Computed values

r2SCAN+SOC + Boltzmann transport run on L10 PdZn [P4/mmm] (remark: the same calculation in r2SCAN missed its lab check) finished: electron mean free path λ along a at 295 K, from the ρλ product and the phonon-limited resistivity = 29.5 nm, phonon-limited electron mean free path at 295 K along the c axis, calculated as ρλ divided by the phonon-limited resistivity = 27.3 nm, current-weighted electron mean free path along the a axis at 295 K = 32.1 nm, current-weighted average electronic mean free path in the c direction at 295 K = 30.1 nm